HSE predicts that a neutral Au vacancy (next to 1 Au and 6 Sn) in Au6CuInSn8 [P-3m1] (48-atom cell, from the pure elements) (remark: doubtful: it includes the strain energy of another functional's geometry) has a formation energy E_f of 0.89 eV.

PET-OMat-S (machine-learned potential) gives MnRu₂Al₅ [I4/mmm] a B0 of 152 GPa.

PBEsol+U gives Fe₂HfF₈(110) surface [I4̄2m] (7.0 Å thick film) an EA of 3.87 eV.

GGA-PBEsol predicts that AuAg4 [I4/m] has a B0 of 129 GPa.

r²SCAN predicts that the neutral point defect Vac_Ga (site 3 of 4) in InGa₂P₃ [P3m1] (36-atom host supercell) (remark: doubtful: the moment doesn't fit the electron count, so bands are partly filled on this k-mesh) has a calculated maximum gap around the Fermi energy of 0.246 eV and a calculated E_LUMO − E_HOMO of 0.000 eV.

rVV10 gives a freestanding sheet of AuTlBr₄ [C2/m] (1 layer thick) an EA of 5.79 eV.

LDA gives the point defect Se_S (next to 2 Te and 1 Zr) in a sheet of ZrTeS₄ (1/48 substitution) (remark: doubtful: the cells may differ in a second way, such as a distortion that only some of them made, so their differences needn't come from the stated change) an ionization energy of 6.34 eV.

r²SCAN gives titanium diselenide(001) surface [Fd3̄m] (10.0 Å thick film) a γ_surf of 0.39 J m⁻².

r²SCAN gives Ba₂CuO₂F₂ [I4/mmm] a D(E) averaged from about 0.4 eV below to about 0.4 eV above EF of 0.118 states/eV per atom.

rVV10 gives L12 Fe₃Ni(111) surface (8.0 Å thick film) (remark: doubtful: it includes the strain energy of another functional's geometry) a γ_surf of 2.40 J m⁻².

BEEF-vdW gives the neutral point defect Fe_Nb (next to 4 Fe and 4 Mn) in Nb₄Mn₃Fe [Pmmm] (32-atom host supercell) a D(E) averaged from about 0.4 eV below to about 0.4 eV above EF of 0.643 states/eV per atom, an electron spin polarization in an energy window around EF of 14.55 %, a total magnetic moment per cell of 6.467 μ_B and a maximum atom-resolved spin moment of 2.796 μ_B.

GGA-PBEsol predicts that KBiO₂(100) surface [C2/c] (15.9 Å thick film) has a calculated bandgap of 1.81 eV.

HSE12s gives MgLa₂Ni₃Sb₄ [P4̄m2] a D(E) averaged from about 0.4 eV below to about 0.4 eV above EF of 0.271 states/eV per atom.

HSE predicts that MgZn₂Te₃(100) surface [I4̄m2] (4.4 Å thick film) has an EA of 2.88 eV.

r²SCAN gives strontium peroxide(100) surface [Immm] (18.9 Å thick film) an ionization energy of 3.44 eV.

r²SCAN predicts that PtV₂Se₆ [C2/m] (remark: doubtful: it includes the strain energy of another functional's geometry) has a formation energy of -0.69 eV per atom.